DFT results

r²SCAN gives MnPd7Te2 (I4/mmm) a N(E_F) with SOC of 0.53 per eV per atom.

r²SCAN predicts that Ca2RuIrSn4 (Amm2) has a N(E_F) with SOC of 0.44 per eV per atom.